Relaxed structures from a DFT study of Ar at the Σ5 (001) twist grain boundary in bcc Mo

They can include metastable forms and reference structures, such as a clean host or a free molecule. Learned potentials proposed many of the starting structures, and made any amorphous part.

A slab (164 Mo atoms), relaxed in r2SCAN with the first 32 atoms held:
164
Lattice="9.9636 0 0 0 9.9636 0 0 0 38.3" pbc="T T F"
Mo 6.091 0.108 15.738
Mo 8.925 0.887 15.743
Mo 5.013 2.987 15.703
Mo 1.109 5.09 15.738
Mo 3.943 5.869 15.743
Mo 0.031 7.969 15.703
Mo 1.841 2.189 15.95
Mo 8.189 3.787 15.952
Mo 6.823 7.171 15.95
Mo 3.207 8.769 15.952
Mo 3.747 1.057 17.239
Mo 6.282 4.921 17.241
Mo 8.729 6.039 17.239
Mo 1.3 9.903 17.241
Mo 6.525 2.136 17.725
Mo 3.495 3.86 17.706
Mo 1.543 7.118 17.725
Mo 8.477 8.842 17.706
Mo 9.441 1.721 18.032
Mo 0.591 4.265 18.031
Mo 4.458 6.703 18.032
Mo 5.572 9.247 18.031
Mo 1.653 2.368 19.405
Mo 8.374 3.621 19.4
Mo 6.635 7.35 19.405
Mo 3.392 8.603 19.4
Mo 7.506 0.505 19.589
Mo 4.61 1.551 19.585
Mo 5.417 4.436 19.588
Mo 2.524 5.487 19.589
Mo 9.592 6.533 19.585
Mo 0.435 9.418 19.588
Mo 8.78 1.11 6.501
Mo 2.246 1.885 6.505
Mo 4.793 3.1 6.502
Mo 8.227 3.881 6.504
Mo 0.807 5.091 6.501
Mo 4.242 5.868 6.501
Mo 6.786 7.079 6.504
Mo 0.256 7.859 6.502
Mo 2.803 9.074 6.505
Mo 6.233 9.85 6.501
Mo 1.017 0.008 7.944
Mo 4.033 0.987 7.944
Mo 6.993 2 7.941
Mo 0.048 2.98 7.94
Mo 3.009 3.991 7.943
Mo 6.025 4.975 7.946
Mo 8.988 5.984 7.946
Mo 2.04 6.968 7.943
Mo 5.002 7.979 7.94
Mo 8.02 8.959 7.941
Mo 6.014 0.001 9.538
Mo 8.999 0.994 9.538
Mo 5.012 2.988 9.534
Mo 8.007 3.983 9.549
Mo 1.026 4.986 9.538
Mo 4.023 5.973 9.538
Mo 7.006 6.976 9.549
Mo 0.037 7.971 9.535
Mo 2.029 1.992 9.55
Mo 3.021 8.967 9.55
Mo 4.015 0.996 11.111
Mo 7.005 1.994 11.098
Mo 0.034 2.988 11.098
Mo 3.024 3.982 11.099
Mo 6.017 4.98 11.109
Mo 8.995 5.979 11.109
Mo 2.025 6.977 11.099
Mo 5.015 7.97 11.098
Mo 8.008 8.964 11.098
Mo 1.034 9.962 11.11
Mo 6.013 0.007 12.675
Mo 9 0.988 12.675
Mo 2.018 1.996 12.721
Mo 5.014 2.99 12.665
Mo 8.016 3.981 12.721
Mo 1.026 4.992 12.673
Mo 4.023 5.967 12.674
Mo 6.996 6.978 12.721
Mo 0.035 7.969 12.665
Mo 3.032 8.962 12.721
Mo 7.007 2.013 14.229
Mo 0.034 2.988 14.222
Mo 3.026 3.965 14.229
Mo 2.024 6.994 14.23
Mo 5.016 7.972 14.222
Mo 8.007 8.947 14.229
Mo 1.072 0.007 14.261
Mo 3.976 0.988 14.26
Mo 6.051 4.99 14.26
Mo 8.961 5.968 14.259
Mo 7.504 5.485 21.05
Mo 2.522 0.504 21.055
Mo 9.5 1.536 21.056
Mo 6.526 2.492 21.066
Mo 3.5 3.495 21.066
Mo 0.529 4.454 21.054
Mo 4.518 6.516 21.056
Mo 1.544 7.477 21.066
Mo 8.48 8.479 21.063
Mo 5.507 9.436 21.055
Mo 1.529 2.486 22.623
Mo 8.5 3.502 22.62
Mo 6.51 7.469 22.62
Mo 3.518 8.484 22.624
Mo 7.502 0.505 22.657
Mo 4.516 1.503 22.658
Mo 5.507 4.49 22.658
Mo 2.52 5.486 22.66
Mo 9.499 6.483 22.655
Mo 0.528 9.47 22.658
Mo 2.52 0.504 24.201
Mo 9.496 1.504 24.19
Mo 6.512 2.497 24.197
Mo 3.517 3.493 24.206
Mo 0.531 4.488 24.199
Mo 7.502 5.486 24.197
Mo 4.515 6.486 24.196
Mo 1.53 7.478 24.202
Mo 8.498 8.474 24.202
Mo 5.507 9.467 24.198
Mo 7.509 0.507 25.799
Mo 4.522 1.504 25.805
Mo 1.522 2.492 25.797
Mo 8.495 3.49 25.792
Mo 5.502 4.495 25.799
Mo 2.518 5.489 25.808
Mo 9.499 6.482 25.782
Mo 6.51 7.477 25.775
Mo 3.521 8.473 25.799
Mo 0.532 9.469 25.798
Mo 9.496 1.51 27.317
Mo 6.511 2.487 27.321
Mo 0.546 4.488 27.347
Mo 7.504 5.467 27.348
Mo 4.51 6.473 27.339
Mo 1.533 7.488 27.341
Mo 8.498 8.493 27.348
Mo 5.492 9.475 27.347
Mo 2.511 0.512 27.35
Mo 3.529 3.486 27.351
Mo 9.502 6.491 28.893
Mo 6.501 7.468 28.892
Mo 7.504 0.532 28.97
Mo 4.517 1.515 28.998
Mo 1.524 2.481 28.996
Mo 8.502 3.467 28.972
Mo 5.514 4.455 28.972
Mo 2.515 5.479 28.985
Mo 3.526 8.482 28.984
Mo 0.525 9.506 28.97
Mo 9.472 1.428 30.33
Mo 6.534 2.573 30.332
Mo 2.704 0.492 30.37
Mo 3.337 3.497 30.371
Mo 0.488 4.595 30.44
Mo 4.623 6.511 30.41
Mo 1.417 7.456 30.412
Mo 5.554 9.369 30.439
Mo 7.547 5.566 30.475
Mo 8.455 8.395 30.477
Mo 9.514 6.474 31.816
Mo 6.49 7.492 31.817

A slab (1 Ar and 163 Mo atoms), relaxed in r2SCAN with the first 32 atoms held:
164
Lattice="9.9636 0 0 0 9.9636 0 0 0 38.3" pbc="T T F"
Mo 6.091 0.108 15.738
Mo 8.925 0.887 15.743
Mo 5.013 2.987 15.703
Mo 1.109 5.09 15.738
Mo 3.943 5.869 15.743
Mo 0.031 7.969 15.703
Mo 1.841 2.189 15.95
Mo 8.189 3.787 15.952
Mo 6.823 7.171 15.95
Mo 3.207 8.769 15.952
Mo 3.747 1.057 17.239
Mo 6.282 4.921 17.241
Mo 8.729 6.039 17.239
Mo 1.3 9.903 17.241
Mo 6.525 2.136 17.725
Mo 3.495 3.86 17.706
Mo 1.543 7.118 17.725
Mo 8.477 8.842 17.706
Mo 9.441 1.721 18.032
Mo 0.591 4.265 18.031
Mo 4.458 6.703 18.032
Mo 5.572 9.247 18.031
Mo 1.653 2.368 19.405
Mo 8.374 3.621 19.4
Mo 6.635 7.35 19.405
Mo 3.392 8.603 19.4
Mo 7.506 0.505 19.589
Mo 4.61 1.551 19.585
Mo 5.417 4.436 19.588
Mo 2.524 5.487 19.589
Mo 9.592 6.533 19.585
Mo 0.435 9.418 19.588
Mo 8.777 1.049 6.526
Mo 8.23 3.887 6.521
Mo 0.838 5.125 6.521
Mo 4.103 5.875 6.547
Mo 6.852 7.095 6.524
Mo 0.155 7.9 6.542
Mo 6.253 9.863 6.505
Mo 4.948 2.977 6.577
Mo 2.983 9.053 6.579
Mo 4.004 1 7.933
Mo 6.978 2.012 7.944
Mo 3.052 3.986 7.931
Mo 6.011 4.976 7.914
Mo 2.045 6.985 7.924
Mo 4.99 7.976 7.934
Mo 1.048 9.944 7.934
Mo 0.023 2.999 7.966
Mo 8.983 5.992 7.952
Mo 8.021 8.948 7.967
Mo 5.997 0.01 9.523
Mo 9.008 0.99 9.543
Mo 2.023 1.995 9.509
Mo 8.011 3.982 9.55
Mo 1.03 4.979 9.538
Mo 4.017 5.958 9.544
Mo 0.054 7.98 9.541
Mo 5.007 2.996 9.557
Mo 7.003 6.974 9.575
Mo 3.023 8.969 9.569
Mo 1.04 0.011 11.108
Mo 4.005 1.004 11.105
Mo 7.005 1.994 11.1
Mo 0.035 2.987 11.107
Mo 3.018 3.974 11.097
Mo 6.01 4.98 11.106
Mo 8.994 5.974 11.114
Mo 2.026 6.977 11.097
Mo 5.018 7.977 11.1
Mo 8.02 8.963 11.105
Mo 6.01 0.006 12.665
Mo 9 0.991 12.678
Mo 2.02 1.997 12.711
Mo 5.017 2.992 12.672
Mo 8.018 3.982 12.715
Mo 1.026 4.993 12.673
Mo 4.024 5.966 12.672
Mo 6.997 6.977 12.728
Mo 0.032 7.973 12.663
Mo 3.032 8.961 12.726
Mo 7.007 2.013 14.23
Mo 0.034 2.989 14.222
Mo 3.025 3.966 14.227
Mo 2.026 6.994 14.229
Mo 5.016 7.972 14.224
Mo 8.007 8.947 14.23
Mo 1.073 0.007 14.255
Mo 3.98 0.988 14.257
Mo 6.053 4.99 14.26
Mo 8.963 5.968 14.261
Mo 2.523 0.504 21.052
Mo 9.501 1.537 21.055
Mo 6.526 2.493 21.066
Mo 3.5 3.496 21.064
Mo 0.528 4.455 21.055
Mo 7.504 5.486 21.051
Mo 4.519 6.518 21.054
Mo 1.545 7.475 21.066
Mo 8.481 8.478 21.064
Mo 5.51 9.437 21.055
Mo 1.528 2.488 22.621
Mo 8.499 3.503 22.622
Mo 6.51 7.47 22.621
Mo 3.518 8.485 22.622
Mo 7.503 0.505 22.658
Mo 4.518 1.502 22.658
Mo 5.509 4.49 22.658
Mo 2.522 5.487 22.658
Mo 9.499 6.484 22.659
Mo 0.527 9.472 22.658
Mo 2.521 0.503 24.197
Mo 9.497 1.506 24.197
Mo 6.511 2.498 24.196
Mo 3.518 3.491 24.202
Mo 0.531 4.49 24.196
Mo 7.503 5.484 24.197
Mo 4.515 6.488 24.197
Mo 1.53 7.48 24.196
Mo 8.5 8.473 24.203
Mo 5.513 9.471 24.197
Mo 7.502 0.508 25.804
Mo 4.522 1.503 25.803
Mo 1.528 2.497 25.782
Mo 8.497 3.492 25.796
Mo 5.511 4.488 25.802
Mo 2.52 5.49 25.804
Mo 9.504 6.484 25.803
Mo 6.51 7.479 25.782
Mo 3.515 8.474 25.795
Mo 0.53 9.47 25.803
Mo 2.522 0.495 27.344
Mo 9.487 1.502 27.342
Mo 6.509 2.498 27.318
Mo 3.529 3.493 27.344
Mo 0.53 4.501 27.341
Mo 7.503 5.477 27.345
Mo 4.505 6.484 27.343
Mo 1.527 7.48 27.318
Mo 8.511 8.475 27.345
Mo 5.512 9.483 27.342
Mo 1.526 2.496 28.898
Mo 6.508 7.478 28.899
Mo 7.484 0.515 28.981
Mo 4.524 1.522 28.985
Mo 8.493 3.476 28.983
Mo 5.532 4.481 28.981
Mo 2.503 5.495 28.982
Mo 9.507 6.504 28.983
Mo 3.51 8.457 28.982
Mo 0.549 9.464 28.983
Mo 6.51 2.499 30.324
Mo 1.528 7.481 30.324
Mo 2.535 0.636 30.423
Mo 9.626 1.489 30.422
Mo 3.389 3.51 30.424
Mo 0.515 4.363 30.421
Mo 7.517 5.618 30.422
Mo 4.645 6.47 30.421
Mo 8.37 8.491 30.424
Mo 5.497 9.343 30.42
Mo 1.525 2.503 31.814
Mo 6.508 7.482 31.805
Ar 1.507 2.554 34.648

A slab (164 Mo atoms), relaxed in r2SCAN with the first 32 atoms held:
164
Lattice="9.9636 0 0 0 9.9636 0 0 0 38.3" pbc="T T F"
Mo 6.091 0.108 15.738
Mo 8.925 0.887 15.743
Mo 5.013 2.987 15.703
Mo 1.109 5.09 15.738
Mo 3.943 5.869 15.743
Mo 0.031 7.969 15.703
Mo 1.841 2.189 15.95
Mo 8.189 3.787 15.952
Mo 6.823 7.171 15.95
Mo 3.207 8.769 15.952
Mo 3.747 1.057 17.239
Mo 6.282 4.921 17.241
Mo 8.729 6.039 17.239
Mo 1.3 9.903 17.241
Mo 6.525 2.136 17.725
Mo 3.495 3.86 17.706
Mo 1.543 7.118 17.725
Mo 8.477 8.842 17.706
Mo 9.441 1.721 18.032
Mo 0.591 4.265 18.031
Mo 4.458 6.703 18.032
Mo 5.572 9.247 18.031
Mo 1.653 2.368 19.405
Mo 8.374 3.621 19.4
Mo 6.635 7.35 19.405
Mo 3.392 8.603 19.4
Mo 7.506 0.505 19.589
Mo 4.61 1.551 19.585
Mo 5.417 4.436 19.588
Mo 2.524 5.487 19.589
Mo 9.592 6.533 19.585
Mo 0.435 9.418 19.588
Mo 8.777 1.049 6.526
Mo 8.231 3.888 6.522
Mo 0.838 5.126 6.521
Mo 4.104 5.875 6.547
Mo 6.852 7.096 6.524
Mo 0.155 7.9 6.542
Mo 6.253 9.864 6.505
Mo 4.948 2.977 6.577
Mo 2.984 9.053 6.579
Mo 4.004 1 7.933
Mo 6.978 2.013 7.945
Mo 3.052 3.987 7.932
Mo 6.012 4.976 7.914
Mo 2.045 6.985 7.924
Mo 4.99 7.976 7.934
Mo 1.048 9.945 7.934
Mo 0.023 3 7.966
Mo 8.984 5.992 7.952
Mo 8.021 8.948 7.967
Mo 5.998 0.011 9.523
Mo 9.009 0.991 9.543
Mo 2.023 1.995 9.509
Mo 8.011 3.982 9.55
Mo 1.03 4.98 9.538
Mo 4.017 5.959 9.544
Mo 0.054 7.981 9.541
Mo 5.007 2.996 9.557
Mo 7.003 6.974 9.575
Mo 3.024 8.969 9.569
Mo 1.041 0.011 11.108
Mo 4.005 1.004 11.105
Mo 7.005 1.994 11.1
Mo 0.035 2.987 11.108
Mo 3.018 3.974 11.097
Mo 6.01 4.98 11.106
Mo 8.994 5.974 11.114
Mo 2.027 6.978 11.097
Mo 5.018 7.978 11.1
Mo 8.02 8.964 11.106
Mo 6.01 0.006 12.665
Mo 9 0.991 12.678
Mo 2.02 1.998 12.711
Mo 5.018 2.992 12.671
Mo 8.018 3.983 12.715
Mo 1.026 4.994 12.673
Mo 4.025 5.967 12.672
Mo 6.997 6.977 12.728
Mo 0.032 7.973 12.662
Mo 3.032 8.961 12.726
Mo 7.007 2.013 14.23
Mo 0.034 2.989 14.222
Mo 3.026 3.967 14.227
Mo 2.026 6.994 14.229
Mo 5.017 7.972 14.224
Mo 8.007 8.947 14.231
Mo 1.073 0.007 14.255
Mo 3.98 0.989 14.257
Mo 6.053 4.99 14.26
Mo 8.963 5.968 14.261
Mo 2.523 0.504 21.056
Mo 9.501 1.536 21.058
Mo 6.528 2.494 21.07
Mo 3.502 3.496 21.064
Mo 0.53 4.455 21.055
Mo 7.505 5.486 21.054
Mo 4.52 6.521 21.055
Mo 1.545 7.478 21.067
Mo 8.481 8.479 21.067
Mo 5.51 9.44 21.056
Mo 1.529 2.49 22.623
Mo 8.5 3.504 22.616
Mo 6.512 7.471 22.617
Mo 3.518 8.486 22.624
Mo 7.505 0.506 22.659
Mo 4.519 1.502 22.656
Mo 5.509 4.492 22.656
Mo 2.523 5.489 22.654
Mo 9.502 6.487 22.658
Mo 0.529 9.475 22.656
Mo 2.521 0.504 24.201
Mo 9.499 1.507 24.203
Mo 6.515 2.502 24.202
Mo 3.52 3.493 24.202
Mo 0.532 4.492 24.202
Mo 7.506 5.487 24.197
Mo 4.517 6.491 24.2
Mo 1.531 7.484 24.203
Mo 8.5 8.475 24.208
Mo 5.513 9.475 24.2
Mo 7.505 0.51 25.81
Mo 4.519 1.501 25.799
Mo 1.529 2.504 25.786
Mo 8.496 3.501 25.786
Mo 5.511 4.488 25.797
Mo 2.52 5.494 25.78
Mo 9.506 6.49 25.801
Mo 6.517 7.477 25.776
Mo 3.519 8.477 25.801
Mo 0.538 9.479 25.801
Mo 2.517 0.504 27.344
Mo 6.526 2.499 27.32
Mo 3.541 3.485 27.344
Mo 7.505 5.476 27.336
Mo 1.522 7.491 27.337
Mo 5.513 9.499 27.34
Mo 9.493 1.498 27.352
Mo 0.523 4.497 27.351
Mo 4.517 6.494 27.355
Mo 8.503 8.477 27.352
Mo 1.534 2.5 28.908
Mo 2.503 5.492 28.893
Mo 6.519 7.488 28.898
Mo 7.495 0.508 29.006
Mo 4.541 1.512 28.97
Mo 8.486 3.481 28.977
Mo 5.534 4.491 28.967
Mo 9.483 6.502 28.974
Mo 3.524 8.458 28.988
Mo 0.545 9.494 28.992
Mo 6.461 2.492 30.32
Mo 2.506 0.628 30.413
Mo 9.609 1.542 30.434
Mo 7.484 5.611 30.41
Mo 1.588 7.381 30.413
Mo 8.436 8.486 30.421
Mo 5.539 9.327 30.424
Mo 3.434 3.565 30.483
Mo 0.586 4.451 30.475
Mo 4.533 6.468 30.518
Mo 1.518 2.499 31.822
Mo 2.581 5.503 31.821
Mo 6.495 7.479 31.805

A slab (1 Ar and 164 Mo atoms), relaxed in r2SCAN with the first 32 atoms held:
165
Lattice="9.9636 0 0 0 9.9636 0 0 0 38.3" pbc="T T F"
Mo 6.091 0.108 15.738
Mo 8.925 0.887 15.743
Mo 5.013 2.987 15.703
Mo 1.109 5.09 15.738
Mo 3.943 5.869 15.743
Mo 0.031 7.969 15.703
Mo 1.841 2.189 15.95
Mo 8.189 3.787 15.952
Mo 6.823 7.171 15.95
Mo 3.207 8.769 15.952
Mo 3.747 1.057 17.239
Mo 6.282 4.921 17.241
Mo 8.729 6.039 17.239
Mo 1.3 9.903 17.241
Mo 6.525 2.136 17.725
Mo 3.495 3.86 17.706
Mo 1.543 7.118 17.725
Mo 8.477 8.842 17.706
Mo 9.441 1.721 18.032
Mo 0.591 4.265 18.031
Mo 4.458 6.703 18.032
Mo 5.572 9.247 18.031
Mo 1.653 2.368 19.405
Mo 8.374 3.621 19.4
Mo 6.635 7.35 19.405
Mo 3.392 8.603 19.4
Mo 7.506 0.505 19.589
Mo 4.61 1.551 19.585
Mo 5.417 4.436 19.588
Mo 2.524 5.487 19.589
Mo 9.592 6.533 19.585
Mo 0.435 9.418 19.588
Mo 8.778 1.11 6.5
Mo 2.245 1.885 6.504
Mo 4.791 3.1 6.501
Mo 8.226 3.881 6.504
Mo 0.805 5.091 6.501
Mo 4.242 5.868 6.501
Mo 6.785 7.079 6.504
Mo 0.256 7.859 6.501
Mo 2.802 9.075 6.504
Mo 6.232 9.849 6.5
Mo 1.016 0.008 7.944
Mo 4.031 0.988 7.944
Mo 6.992 1.999 7.941
Mo 0.047 2.98 7.94
Mo 3.007 3.991 7.943
Mo 6.024 4.974 7.946
Mo 8.986 5.984 7.946
Mo 2.04 6.968 7.943
Mo 5 7.979 7.94
Mo 8.018 8.96 7.941
Mo 6.013 0.001 9.538
Mo 8.998 0.994 9.538
Mo 2.027 1.992 9.55
Mo 5.011 2.988 9.534
Mo 8.006 3.983 9.549
Mo 1.025 4.986 9.538
Mo 4.022 5.973 9.538
Mo 7.005 6.976 9.549
Mo 0.036 7.971 9.534
Mo 3.02 8.967 9.55
Mo 4.014 0.996 11.11
Mo 7.004 1.995 11.098
Mo 0.034 2.988 11.098
Mo 3.023 3.982 11.099
Mo 6.017 4.98 11.109
Mo 8.995 5.979 11.109
Mo 2.025 6.977 11.099
Mo 5.014 7.971 11.098
Mo 8.007 8.964 11.098
Mo 1.033 9.962 11.11
Mo 6.012 0.007 12.674
Mo 8.999 0.988 12.675
Mo 2.017 1.996 12.721
Mo 5.014 2.99 12.665
Mo 8.016 3.981 12.721
Mo 1.025 4.992 12.673
Mo 4.022 5.967 12.674
Mo 6.996 6.978 12.721
Mo 0.034 7.969 12.665
Mo 3.031 8.962 12.721
Mo 7.006 2.013 14.229
Mo 0.033 2.987 14.222
Mo 3.025 3.965 14.229
Mo 2.024 6.994 14.23
Mo 5.016 7.972 14.222
Mo 8.007 8.947 14.229
Mo 1.072 0.007 14.261
Mo 3.976 0.988 14.26
Mo 6.051 4.99 14.26
Mo 8.961 5.968 14.259
Mo 2.522 0.503 21.052
Mo 9.501 1.535 21.055
Mo 6.526 2.492 21.066
Mo 3.5 3.495 21.064
Mo 0.528 4.454 21.054
Mo 7.504 5.485 21.051
Mo 4.519 6.517 21.054
Mo 1.544 7.474 21.066
Mo 8.481 8.477 21.064
Mo 5.51 9.436 21.055
Mo 1.528 2.486 22.621
Mo 8.499 3.501 22.622
Mo 6.51 7.468 22.62
Mo 3.518 8.482 22.622
Mo 7.503 0.503 22.658
Mo 4.517 1.5 22.658
Mo 5.509 4.488 22.658
Mo 2.521 5.484 22.658
Mo 9.499 6.481 22.658
Mo 0.527 9.47 22.658
Mo 2.521 0.5 24.197
Mo 9.496 1.503 24.197
Mo 6.511 2.495 24.196
Mo 3.518 3.488 24.202
Mo 0.531 4.487 24.196
Mo 7.503 5.481 24.196
Mo 4.514 6.485 24.196
Mo 1.529 7.477 24.196
Mo 8.499 8.47 24.202
Mo 5.513 9.469 24.196
Mo 7.502 0.504 25.804
Mo 4.522 1.499 25.802
Mo 1.528 2.493 25.782
Mo 8.497 3.489 25.795
Mo 5.511 4.485 25.802
Mo 2.52 5.486 25.804
Mo 9.504 6.481 25.802
Mo 6.51 7.475 25.781
Mo 3.515 8.47 25.795
Mo 0.529 9.466 25.802
Mo 2.521 0.491 27.345
Mo 9.487 1.498 27.342
Mo 6.509 2.493 27.317
Mo 3.529 3.489 27.345
Mo 0.53 4.497 27.342
Mo 7.503 5.472 27.343
Mo 4.505 6.479 27.341
Mo 1.527 7.475 27.317
Mo 8.511 8.47 27.344
Mo 5.512 9.479 27.34
Mo 1.526 2.492 28.898
Mo 6.508 7.474 28.898
Mo 7.484 0.509 28.982
Mo 4.525 1.518 28.983
Mo 8.492 3.47 28.981
Mo 5.531 4.477 28.982
Mo 2.502 5.492 28.981
Mo 9.506 6.499 28.984
Mo 3.511 8.453 28.983
Mo 0.55 9.458 28.981
Mo 6.509 2.494 30.323
Mo 1.528 7.477 30.323
Mo 2.536 0.631 30.422
Mo 9.627 1.483 30.421
Mo 3.388 3.504 30.423
Mo 0.515 4.356 30.419
Mo 7.517 5.612 30.422
Mo 4.644 6.465 30.421
Mo 8.371 8.486 30.423
Mo 5.497 9.339 30.42
Mo 1.525 2.495 31.804
Mo 6.508 7.477 31.813
Ar 6.499 7.491 34.644

A slab (1 Ar and 163 Mo atoms), relaxed in r2SCAN with the first 32 atoms held:
164
Lattice="9.9636 0 0 0 9.9636 0 0 0 38.3" pbc="T T F"
Mo 6.091 0.108 15.738
Mo 8.925 0.887 15.743
Mo 5.013 2.987 15.703
Mo 1.109 5.09 15.738
Mo 3.943 5.869 15.743
Mo 0.031 7.969 15.703
Mo 1.841 2.189 15.95
Mo 8.189 3.787 15.952
Mo 6.823 7.171 15.95
Mo 3.207 8.769 15.952
Mo 3.747 1.057 17.239
Mo 6.282 4.921 17.241
Mo 8.729 6.039 17.239
Mo 1.3 9.903 17.241
Mo 6.525 2.136 17.725
Mo 3.495 3.86 17.706
Mo 1.543 7.118 17.725
Mo 8.477 8.842 17.706
Mo 9.441 1.721 18.032
Mo 0.591 4.265 18.031
Mo 4.458 6.703 18.032
Mo 5.572 9.247 18.031
Mo 1.653 2.368 19.405
Mo 8.374 3.621 19.4
Mo 6.635 7.35 19.405
Mo 3.392 8.603 19.4
Mo 7.506 0.505 19.589
Mo 4.61 1.551 19.585
Mo 5.417 4.436 19.588
Mo 2.524 5.487 19.589
Mo 9.592 6.533 19.585
Mo 0.435 9.418 19.588
Ar 1.784 2.113 3.547
Mo 5.786 0.098 6.517
Mo 5.248 2.939 6.526
Mo 7.771 4.077 6.509
Mo 3.916 6.045 6.542
Mo 7.159 6.853 6.527
Mo 9.939 8.077 6.549
Mo 3.212 8.817 6.523
Mo 9.074 1.009 6.576
Mo 1.067 4.891 6.575
Mo 7.044 1.971 7.945
Mo 0.054 2.986 7.927
Mo 3.009 4.006 7.931
Mo 9.03 5.971 7.935
Mo 2.012 6.962 7.924
Mo 5.039 7.953 7.946
Mo 8.011 8.97 7.908
Mo 1.006 9.962 7.935
Mo 4.036 0.984 7.97
Mo 6.003 5 7.972
Mo 6.009 0.002 9.536
Mo 2.034 1.993 9.509
Mo 5.014 2.99 9.539
Mo 8.021 3.975 9.535
Mo 4.005 5.965 9.546
Mo 0.04 7.983 9.54
Mo 3.026 8.97 9.549
Mo 9.014 0.983 9.559
Mo 1.032 4.982 9.558
Mo 7.018 6.974 9.575
Mo 1.046 0.006 11.107
Mo 4.015 0.997 11.119
Mo 7.011 1.994 11.1
Mo 0.046 2.98 11.092
Mo 3.024 3.969 11.095
Mo 6.007 4.98 11.119
Mo 8.998 5.971 11.111
Mo 2.026 6.976 11.096
Mo 5.023 7.975 11.103
Mo 8.017 8.964 11.094
Mo 6.009 0.007 12.667
Mo 9.004 0.984 12.68
Mo 2.018 1.996 12.712
Mo 5.02 2.985 12.668
Mo 8.018 3.98 12.712
Mo 1.031 4.992 12.68
Mo 4.023 5.967 12.672
Mo 7.001 6.976 12.728
Mo 0.032 7.973 12.663
Mo 3.036 8.961 12.72
Mo 7.007 2.013 14.229
Mo 0.035 2.99 14.218
Mo 3.026 3.966 14.224
Mo 2.025 6.995 14.229
Mo 5.016 7.969 14.225
Mo 8.009 8.947 14.229
Mo 1.071 0.008 14.256
Mo 3.981 0.985 14.259
Mo 6.057 4.989 14.263
Mo 8.962 5.967 14.261
Mo 2.523 0.504 21.051
Mo 9.501 1.536 21.055
Mo 6.526 2.494 21.066
Mo 3.499 3.496 21.064
Mo 0.528 4.455 21.055
Mo 7.504 5.486 21.051
Mo 4.519 6.518 21.054
Mo 1.544 7.476 21.066
Mo 8.481 8.478 21.064
Mo 5.51 9.437 21.054
Mo 1.528 2.488 22.621
Mo 8.499 3.503 22.622
Mo 6.51 7.47 22.621
Mo 3.517 8.485 22.622
Mo 7.503 0.505 22.658
Mo 4.517 1.502 22.658
Mo 5.509 4.49 22.658
Mo 2.521 5.487 22.658
Mo 9.499 6.484 22.658
Mo 0.527 9.472 22.658
Mo 2.521 0.503 24.197
Mo 9.496 1.506 24.197
Mo 6.511 2.498 24.196
Mo 3.517 3.491 24.203
Mo 0.531 4.49 24.196
Mo 7.502 5.485 24.197
Mo 4.514 6.488 24.197
Mo 1.529 7.48 24.196
Mo 8.499 8.473 24.203
Mo 5.512 9.472 24.196
Mo 7.501 0.508 25.804
Mo 4.521 1.503 25.802
Mo 1.527 2.497 25.782
Mo 8.497 3.492 25.795
Mo 5.511 4.489 25.802
Mo 2.519 5.49 25.804
Mo 9.503 6.485 25.803
Mo 6.509 7.479 25.782
Mo 3.515 8.474 25.795
Mo 0.529 9.471 25.802
Mo 2.521 0.495 27.344
Mo 9.486 1.502 27.342
Mo 6.508 2.498 27.317
Mo 3.528 3.493 27.345
Mo 0.529 4.501 27.341
Mo 7.503 5.477 27.344
Mo 4.504 6.484 27.342
Mo 1.526 7.48 27.317
Mo 8.51 8.475 27.345
Mo 5.511 9.483 27.341
Mo 1.525 2.497 28.899
Mo 6.507 7.479 28.899
Mo 7.483 0.515 28.982
Mo 4.524 1.522 28.984
Mo 8.492 3.476 28.983
Mo 5.531 4.482 28.982
Mo 2.502 5.496 28.982
Mo 9.506 6.504 28.984
Mo 3.51 8.457 28.983
Mo 0.549 9.464 28.982
Mo 6.509 2.5 30.324
Mo 1.527 7.482 30.324
Mo 2.534 0.636 30.422
Mo 9.625 1.488 30.421
Mo 3.388 3.509 30.424
Mo 0.514 4.362 30.42
Mo 7.516 5.618 30.422
Mo 4.644 6.47 30.421
Mo 8.369 8.491 30.424
Mo 5.496 9.344 30.42
Mo 1.525 2.5 31.806
Mo 6.507 7.482 31.806
